triclinic C5H14AsF3O2P2 (P-1, No. 2) by r²SCAN+rVV10 -> C45 1.5 GPa, C46 -1.3 GPa, C56 0.7 GPa
triclinic NiMn3Cr2P6O24 (P1, No. 1) by r²SCAN+U -> C44 47.8 GPa, C55 52.7 GPa, C66 53.8 GPa, C14 -10.1 GPa, C15 -6.5 GPa, C16 0.2 GPa